* fluorine impurity at the Σ5 (310)[001] symmetric tilt boundary in fcc aluminum, 0.99 solute atoms per nm²: DFT-PBEsol (remark: the same calculation in r2SCAN missed its lab check) strongest-binding-site segregation energy, relative to the most stable site in bulk Al (negative if bound) -0.55 eV